{"compound": "non-crystalline In–Ga–Zn oxide with [In]:[Ga]:[Zn] = 3:1:1", "system": "In atom (bonded to 5 O at 2.05 to 2.27 Å), melt-quench model no. 1, without defects", "method": "HSE06 on r²SCAN geometries", "remark": "such values missed their lab check, which had only other elements; a learned potential made the glass", "quadrupole coupling C_Q of ¹¹⁵In [MHz]": 346}
{"compound": "hexagonal CdS", "system": "Sb replacing Cd", "method": "DD-RSH-CAM", "remark": "a charge may not be stable", "emission width at 300 K (electron capture at charge +2) [eV]": 0.42}
{"compound": "native copper oxide modeled as Cu2O(100) with 5.6 bridging OH nm⁻²", "system": "reaction Ru(EtCp)2 → C14H17Ru* + H* (by C-H scission, and then H2O leaves to the gas; Ru(EtCp)2 = bis(ethylcyclopentadienyl)ruthenium) at a full inhibitor layer of (dimethylamino)trimethylsilane (bound by SiMe3(NMe2) + H* → SiC3H9* + C2H7N; 2.8 per nm²), less one molecule per cell,, 1.43 nm² of surface per supercell", "method": "optB88-vdW//r²SCAN+rVV10", "remark": "not checked against measurements; from a constrained structure, not a true saddle; the highest top is that of the by-product's leaving; the true top may be higher", "transition-state energy (relative to the separated reactants) [eV]": 0.74, "activation barrier (from the adsorbed state) [eV]": 1.81, "energy of an earlier top, at which the bonds change (relative to the separated reactants) [eV]": 0.57}
{"compound": "pristine platinum (111) surface", "system": "one impact of a neutral 4 eV Xe atom, 45° off normal, 0 K slab, initial line of flight 1.63 and 1.95 Å from two Pt atoms of the top layer, depth z positive into the slab from the outermost host atom", "method": "r²SCAN molecular dynamics", "remark": "one trajectory, not a mean", "kinetic energy of the projectile (at 1.3 fs) [eV]": 4.05, "kinetic energy of the projectile (at 27.2 fs) [eV]": 4.09, "kinetic energy of the projectile (at 53.7 fs) [eV]": 4.13, "kinetic energy of the projectile (at 80.1 fs) [eV]": 4.06, "kinetic energy of the projectile (at 107 fs) [eV]": 3.72, "kinetic energy of the projectile (at 135.9 fs) [eV]": 2.89}
{"compound": "1T-RhTe2", "space_group": "P-3m1", "system": "r2SCAN structure", "method": "PBEsol + Boltzmann transport with a constant mean free path", "remark": "the same calculation in r2SCAN missed its lab check; without dispersion, so weakly bound layers or chains may lie too far apart", "apparent carrier density from the size of the mean Hall coefficient at 295 K [×10²² cm⁻³]": 3.12, "Hall mobility at 295 K per nm of mean free path [cm²/(V s)]": 1.45}
{"compound": "4H-SiC", "system": "B–H defect pair (B(C)–H(i)), 4H polytype, charge 0, on the C site with 4 Si at 1.89 Å, atom: C with 4 Si at 1.87 to 1.89 Å, 3.1 Å from the defect", "method": "HSE06 ΔSCF on r²SCAN geometries", "remark": "such values missed their lab check", "core-level C 1s binding-energy shift (relative to the same site in the perfect crystal) [eV]": -0.08, "core-level C 1s binding-energy shift (relative to the mean over C's sites in the perfect crystal) [eV]": -0.05}
{"compound": "diamond cubic Si", "space_group": "Fd-3m", "system": "C on Si's site, charge 0, Td symmetry, atom: the defect's C, with 4 Si as neighbours", "method": "r2SCAN", "on-site force constant (stiffest axis, with all other atoms held) [eV/Å²]": 13.5, "on-site force constant (middle axis, with all other atoms held) [eV/Å²]": 13.5, "on-site force constant (softest axis, with all other atoms held) [eV/Å²]": 13.2}
{"compound": "reaction Al(CH3CH(CH2)CH3)2(CH3CH(CH3)O)* → Al(CH3CH(CH2)CH3)2* + CH3CH(CH3)O* on Al-terminated Al3Ti(110)", "method": "harmonic transition-state theory on r²SCAN+rVV10//rev-vdW-DF2", "remark": "the same calculation in rev-vdW-DF2 missed its lab check on barriers", "log10 of the forward rate constant in s⁻¹ (200 °C)": 5.3, "log10 of the forward rate constant in s⁻¹ (300 °C)": 6.6, "log10 of the forward rate constant in s⁻¹ (400 °C)": 7.4, "log10 of the backward rate constant in s⁻¹ (300 °C, per site at unit coverages)": 7.4, "log10 of the reaction probability per collision from the gas (300 °C)": 0.0}
{"compound": "substrate-free HfO2 film 6 cation layers thick, cut parallel to the (001) plane of the monoclinic P21/c crystal", "system": "uncapped, biaxial strain: +1.5%", "method": "one-shot HSE06 on r²SCAN+rVV10 orbitals and geometries", "remark": "not checked against measurements; the k-mesh can miss a band edge", "electron affinity (from the bulk band edge, mean of both faces) [eV]": 2.67}
{"compound": "B3 AlP", "system": "Ta replacing Al", "method": "G₀W₀@r²SCAN + r²SCAN relaxation energies", "remark": "spin-orbit coupling matters here, and is left out; less sure for a partly filled d or f shell; not converged with the cell's size; not checked against measurements", "transition level above valence band (+2/+1) [eV]": 0.97}
{"compound": "layered hexagonal (held flat) GaN with In on 33.3% of the cation sites", "system": "clamped to the wurtzite phase's (0001) plane at -1% biaxial strain, one quasi-random Ga32In16N48 cell", "method": "LDA", "remark": "not checked against measurements", "lattice constant a [Å]": 3.235, "lattice constant c [Å]": 5.413}
{"compound": "reaction of H3O⁺(aq) with the InSb model cluster In(OH)2(H2O)-SbH2 that hydrolyzes the In–Sb bond", "system": "hydrolysis in 1 M etchant with 3 extra explicit solvent waters", "method": "r²SCAN-D4/SMD//B3LYP-D4", "remark": "this method missed its lab check; includes the metal's uptake of water; the metal may hold too few waters", "Gibbs energy of the reactant complex relative to the separated reactants (25 °C) [kJ/mol]": -38.6, "Gibbs energy of the first transition state relative to the separated reactants (3 H transfers, 25 °C) [kJ/mol]": 77.1, "Gibbs energy of the intermediate relative to the separated reactants (with the bond whole and no new group other than water on the metal, 25 °C) [kJ/mol]": 41.3, "Gibbs energy of the second transition state relative to the separated reactants (In-Sb breaks, 25 °C) [kJ/mol]": 61.8, "Gibbs energy of the product complex relative to the separated reactants (25 °C) [kJ/mol]": 34.0}
{"compound": "otherwise H-terminated Si0.5Ge0.5(001)-(2×1), coherently strained to Si (−2.0% strain)", "system": "reaction Si2H6(g) → SiH3* + SiH3* (dissociative adsorption) at the two atoms of one dimer (bare Si and bare Si), slab model with a 2.36 nm² lateral cell", "method": "transition-state theory on HSE06-D3(BJ)//r²SCAN+rVV10", "remark": "r2SCAN+rVV10 missed its lab check on barriers; a lower path may exist; one random arrangement of the alloy", "log10 of the rate constant of crossing the barrier in s⁻¹ (from the adsorbed state, 800 °C)": 9.3, "log10 of the rate constant of crossing the barrier in s⁻¹ (from the adsorbed state, 1000 °C)": 9.7}
{"compound": "the Σ3 (552)/(112)[1-10] asymmetric tilt grain boundary in fcc Ir", "method": "RPBE", "remark": "not checked against measurements", "work of separation [J/m²]": 4.25}
{"compound": "clean RuAl(110) slab", "system": "intact adsorbed RuO4, surface coverage 1.00 nm⁻²", "method": "r²SCAN on r²SCAN+rVV10 geometries", "remark": "partly dissociated, with a bond stretched by over 18%; at best metastable, as a reacted form is lower", "work function with the adsorbate [eV]": 4.97}
{"compound": "interstitial Cl in the subsurface of Al/Ir-terminated IrAl(110)", "system": "areal chlorine concentration 2.0 nm⁻², lowest-energy configuration with the atom 2.15–4.3 Å below the surface", "method": "rev-vdW-DF2", "remark": "a whole plane shifted sideways, so it may depend on the slab's size", "height of Cl above the clean surface's top atoms [Å]": -2.70, "distance from Cl to the nearest Ir [Å]": 2.19, "distance from Cl to the nearest Al [Å]": 2.19, "Bader charge of Cl [e]": -0.89}
{"compound": "splitting of surface-bound Ta(CH3)3 into surface-bound Ta(CH3)2 and CH3 on the nitrogen-terminated (10-11) face of the epsilon phase of TaN", "method": "optB88-vdW//rev-vdW-DF2", "remark": "this method puts whole depositions too far uphill", "reaction energy (each species adsorbed separately) [eV]": -0.39}
{"compound": "monolayer MoS2, after adsorbing 5.7 F per nm²", "system": "1.40 nm² cell", "method": "RPBE//r²SCAN+rVV10", "remark": "a rebuilt layer, which a real surface needn't reach; its electronic state is in doubt", "shift of the vacuum level from the unmodified surface (against the potential deep in the slab) [eV]": 0.60}
{"compound": "Al6Re", "space_group": "No. 63", "system": "Al vacancy, Al at the 8f position", "method": "r²SCAN + defect scattering theory", "remark": "not checked against measurements; only the initial slope, as a whole at.% may add far less; may not be converged with the cell's size", "residual resistivity in the dilute limit (averaged over directions) [μΩ cm per at.%]": 40.2, "residual resistivity in the dilute limit (along a) [μΩ cm per at.%]": 60.0, "residual resistivity in the dilute limit (along b) [μΩ cm per at.%]": 31.3, "residual resistivity in the dilute limit (along c) [μΩ cm per at.%]": 29.3}
{"compound": "silicon–oxygen bond rupture by HF2⁻ together with NH4⁺ in water for the Si(CH3)3–OSiH3 cluster representing a low-k organosilicate", "system": "3 more waters included explicitly, 1 mol dm⁻³ etchant with its components already associated, proceeds directly with no adduct", "method": "ωB97M-V/SMD//B3LYP-D4", "remark": "this method missed its lab check", "electronic energy of the reactant complex relative to the separated reactants [kJ/mol]": -20.0, "electronic energy of the transition state relative to the separated reactants (Si-F forms, Si-O breaks and H transfer) [kJ/mol]": 24.8, "electronic energy of the product complex relative to the separated reactants [kJ/mol]": -31.5}
{"compound": "alpha-SnO", "space_group": "P4/nmm", "system": "interstitial Cr", "method": "r²SCAN+rVV10", "Bader charge of the Cr atom (defect charge +1) [e]": 1.40}
{"compound": "transition state of the gas-phase oxidative addition MoCp(CO)(NO) + HCl → MoHCpCl(CO)(NO)", "system": "singlet pathway", "method": "ωB97X-D3(BJ)", "Cl-H distance (breaking bond) [Å]": 1.30, "Cl-H Mayer bond order (breaking bond)": 0.88, "Mo-Cl distance (forming bond) [Å]": 2.63, "Mo-Cl Mayer bond order (forming bond)": 0.39, "Mo-H distance (forming bond) [Å]": 2.48, "Mo-H Mayer bond order (forming bond)": 0.06}
{"compound": "gas-phase dissociative electron attachment e⁻ + n-C3F7 → C2F5⁻ + CF2", "system": "parent molecule: heptafluoropropyl radical", "method": "r²SCAN-D4//ωB97X-D3(BJ)", "remark": "not checked against measurements", "thermochemical threshold energy at 0 K [eV]": 0.79}
{"compound": "organosilicate glass (SiCOH) with two methyl groups to three Si (modelled as Si27C18O45H54)", "system": "reaction Si-O + HBr → Si-Br + H-O of one molecule with one Si-O bond, at one 1.64 Å bond picked for a low product, with the attacked Si bonded to 3 O and 1 C, and the leaving O to 2 Si at an angle of 134° to the bond", "method": "r²SCAN+rVV10", "remark": "the glass is a bond-switching model", "zero-point correction to the energy of the molecule beside the bond before it reacts (relative to the free gas and the empty glass) [eV]": 0.05, "zero-point correction to the reaction energy (from the free gas and the empty glass) [eV]": 0.12}
{"compound": "gaseous SnCl4(NMe3)", "system": "name: tetrachloro(trimethylamine)tin", "method": "B2GP-PLYP-D3(BJ)//ωB97X-D3(BJ)", "remark": "not checked against measurements", "vertical ionization energy [eV]": 10.56, "adiabatic ionization energy (the cation is in loosely held pieces) [eV]": 8.26, "vertical electron affinity [eV]": 0.93, "adiabatic electron affinity [eV]": 2.09, "anion vertical detachment energy [eV]": 3.08}
{"compound": "Pb on B's site in free-standing monolayer h-BN", "method": "r²SCAN+rVV10", "most stable charge with Fermi level in mid gap [e]": -1}
{"compound": "substitutional Cl on the O site in amorphous In-Zn-O (In:Zn = 1:2)", "system": "charge +1, as a chloride ion, with Cl bonded to Zn at 2.28 Å, Zn at 2.37 Å, In at 2.93 Å", "method": "r2SCAN", "remark": "a learned potential made the glass", "highest harmonic wavenumber of the defect's atoms, with the host held [cm-1]": 266, "Bader charge of that Cl [e]": -0.68}
{"compound": "α-cristobalite SiO2(101) slab with single (Q3) silanols at a coverage of 4.9 nm⁻²", "system": "C atom (in C12H31MoN4; bonded to N and 3 C; C-N 1.44 Å, C-C 1.54 Å) of the adsorbed product of the step O-H* + Mo(NtBu)2(NMe2)2 → O-Mo(NtBu)(NHtBu)(NMe2)2*, surface coverage 0.61 nm⁻²", "method": "r²SCAN ΔSCF on r²SCAN+rVV10 geometries", "remark": "its lab check passed, but had no case like this; the product may have lower forms", "core-level C 1s binding energy (from the vacuum level of the adsorbate-free surface, calibrated to one measured line) [eV]": 292.01}
{"compound": "gas-phase reaction Nb(O)Et3 → Nb(O)Et2 + Et", "method": "a collision-limit estimate on PBE0-D3(BJ)", "remark": "not checked against measurements", "log10 of an upper bound on the high-pressure rate constant in s⁻¹ (200 °C)": -9.2, "log10 of an upper bound on the high-pressure rate constant in s⁻¹ (300 °C)": -4.3, "log10 of an upper bound on the high-pressure rate constant in s⁻¹ (400 °C)": -0.9}
{"compound": "an O vacancy near the interface of amorphous Al2O3 on amorphous SiO2", "system": "0.6 Å into the amorphous Al2O3 from interface 1, total charge +1, reaction: H in the O vacancy → the vacancy + H on a nearby anion", "method": "r2SCAN", "remark": "one path at one site in one model; not checked against measurements", "forward barrier [eV]": 2.02, "reverse barrier [eV]": 0.27, "reaction energy (final less initial state) [eV]": 1.74}
{"compound": "gas-phase dissociative electron attachment e⁻ + Hdmamp → CH3C(CH2)(CH3)OH + NMe2⁻", "system": "parent molecule: 1-dimethylamino-2-methyl-2-propanol", "method": "PBE0-D3(BJ)//ωB97X-D3(BJ)", "remark": "not checked against measurements", "thermochemical threshold energy at 0 K [eV]": 2.80}
{"compound": "amorphous Ga2O3", "system": "Ga atom (bonded to 5 O; 3.92 Å from the defect) at interstitial H (charge -1; as a hydroxyl; nearest metals Ga at 2.4 Å, Ga at 2.5 Å, Ga at 2.5 Å, Ga at 2.6 Å and Ga at 2.9 Å)", "method": "r2SCAN", "remark": "such values missed their lab check; a learned potential made the glass; metals trap two of the electrons, and in HSE06 such forms are almost never as stable as charge +1; the sign means little, as η is near 1", "quadrupole coupling C_Q of ⁷¹Ga [MHz]": 14.2, "field-gradient asymmetry η": 0.99}